Simulation summary

Task: estimate the r²SCAN+rVV10 result for the band of the torsion of OH bonded to Mo (mixed with the bend of OH bonded to Mo; the higher in wavenumber of 2 such; one mode per cell) at the reacting site after the step O-MoCl3(OH)* + H2O → O-MoCl2(OH)2* + HCl (earlier: MoCl5 binds at O-H and loses Cl as HCl, then H2O replaces the grafted group's Cl with OH, releasing HCl) on OH-terminated α-cristobalite SiO<sub>2</sub>(101) with 4.9 single Si-OH groups per nm² (slab model with a cell area of 1.6 nm²) (remark: the product may have lower forms; less sure, as it couples to atoms that were held).
Answer: share of the named motion in the band 62 %

Q: What does DFT (r2SCAN) give for an O atom (bonded to 1 Ga and 2 Zn; 2.35 Å from the defect) at interstitial H (charge +1; as a hydroxyl; nearest metals Ga at 2.5 Å, Zn at 2.6 Å, Zn at 2.7 Å, Ga at 2.8 Å and Zn at 3.0 Å) in amorphous gallium-zinc oxide (1:2 Ga:Zn) (remark: such values missed their lab check; a learned potential made the glass; includes a lasting rearrangement of the glass; the sign means little, as η is near 1)?
A: The quadrupole coupling C_Q of ¹⁷O is -3.92 MHz and the field-gradient asymmetry η is 0.97.

Q: What does hybrid DFT (HSE06) give for a substitutional Ta impurity at the Ga site (Ta<sub>Ga</sub>) in wurtzite GaN (charge +1, spin 1/2, about Cs symmetry, nucleus: Ga with 4 N at 1.94 to 1.98 Å, 3.28 Å from the atom with the most spin, mean of 2 alike) (remark: rough, as it's sensitive to the k-mesh; the isotropic part lacks core polarization)?
A: The principal ⁶⁹Ga hyperfine value (smallest in size) is 30.3 MHz, the principal ⁶⁹Ga hyperfine value (middle in size) is 31.2 MHz and the principal ⁶⁹Ga hyperfine value (largest in size) is 37.3 MHz.

Q: What does PBEsol on HSE06 geometries give for substitutional B complexed with substitutional Sn (B<sub>C</sub>–Sn<sub>C</sub>) in cubic diamond (C) (charge 0, spin 1/2, about C3v symmetry, nucleus: C with 1 B at 1.54 Å, 3 C at 1.54 to 1.55 Å and 1 Sn at 2.56 Å, 1.54 Å from the atom with the most spin, mean of 3 alike)?
A: The isotropic ¹³C hyperfine coupling a is -4.99 MHz, the axial ¹³C hyperfine coupling b (A∥ = a + 2b) is 4.28 MHz and the net spin on the atom (in its Voronoi cell) is 0.034 electrons.

Q: What does ωB97M-V//r²SCAN+rVV10 give for the reaction O-H* + Sb(NMe2)3 → O-Sb(NMe2)2* + HNMe2 (first ligand exchange) on hydroxylated monoclinic HfO<sub>2</sub>(-111) with 2.3×10¹⁴ cm⁻² terminal and 2.3×10¹⁴ cm⁻² bridging OH groups (1.31 nm² simulation cell) (remark: not checked against measurements)?
A: The adsorption energy before reaction (negative if bound) is -1.83 eV, the reaction energy (from the separated reactants to the separated products) is -1.81 eV, the reaction energy (from the separated reactants to the separated products, at the best site found) is -2.44 eV, the reaction energy (from the separated reactants to the adsorbed products, before desorption) is -1.96 eV and the desorption energy of the gaseous product is 0.14 eV.

Q: What does LC-ωPBE-D3(BJ)/SMD//B3LYP-D4 give for the reaction in which H<sub>2</sub>O<sub>2</sub> in water oxidizes the gallium–phosphorus bond of the GaP model cluster Ga(OH)<sub>2</sub>(H<sub>2</sub>O)-PH<sub>2</sub> (multistep oxidation in 1 M etchant with 6 extra explicit solvent waters) (remark: this method missed its lab check; includes the metal's uptake of water; the metal may hold too few waters)?
A: The Gibbs energy of the reactant complex relative to the separated reactants (25 °C) is -6.8 kJ/mol, the Gibbs energy of the first transition state relative to the separated reactants (Ga-O forms, 25 °C) is 44.8 kJ/mol, the Gibbs energy of the first intermediate relative to the separated reactants (with the bond whole and a new group other than water on the metal, 25 °C) is -5.8 kJ/mol, the Gibbs energy of the second transition state relative to the separated reactants (H transfer, 25 °C) is 50.4 kJ/mol, the Gibbs energy of the second intermediate relative to the separated reactants (with the bond whole and a new group other than water on the metal, 25 °C) is 8.7 kJ/mol and the Gibbs energy of the third transition state relative to the separated reactants (P-O forms, Ga-P breaks, O-O breaks and H transfer, 25 °C) is 109.2 kJ/mol.

Task: estimate the RPBE on r²SCAN geometries result for vacancy-mediated Rh diffusion in ZrB<sub>2</sub> (P6/mmm) (occupying the Zr lattice site, associated with a missing Zr atom) (remark: not checked against measurements; activation energies built on it missed their lab check).
Answer: migration barrier (within the (001) plane) 4.53 eV and top of the highest hop in which the guest moves (above the lowest guest-vacancy pair) 2.35 eV

Task: estimate the DFT (PBEsol) result for a random distribution of Ru on the W sublattice of W (Im-3m) (N<sub>defects</sub>/N<sub>sites</sub> = 3.0/100).
Answer: shortest distance from Ru to the nearest Ru 2.87 Å, shortest distance from Ru to the nearest W 2.64 Å and shortest distance from W to the nearest W 2.67 Å